DFT results

formula	space group	method	remark	highest optical phonon frequency at Γ [cm-1]
CaVSeO₆	P3̄1c, trigonal	r2SCAN	without LO-TO splitting	756